When monoclinic K2Sb4O11 in C2/m is calculated with DFT-HSE06, the calculated Eg^dir is 3.93 eV.

We ran DFT-r2SCAN on monoclinic Ta6Ru6AsTe23 in Cm and found that its magnetic moment per atom is 0.0 μB/atom.

When orthorhombic Ta2WSiTe6 in Pnma is calculated with r2SCAN+rVV10, the volume is 26 Å^3/atom.

We ran r2SCAN+rVV10 on Sr24RhSi7O8 in Pm and found that its crystal density is 4.16 g/cc, its cohesive energy of the solid is 4.21 eV/atom and its electronic density of states at the Fermi level N(EF) is 0.109 per eV per atom.

We ran DFT-r2SCAN on tetragonal TiSi2O6 in P4_32_12 and found that its E_f is -3.1 eV/atom.

When 1T-vanadium(IV) sulfide is calculated with DFT-r2SCAN (remark: the magnetic order is undecided), the magnetic moment per atom is 0.3 μB/atom.

When the (001) surface plane of tetragonal HfCu in P4/nmm is calculated with DFT-PBEsol, the WF is 4.5 eV.

We ran DFT-r2SCAN on orthorhombic NaO2 (sodium hyperoxide) in Cmcm and found that its bulk modulus K is 48 GPa.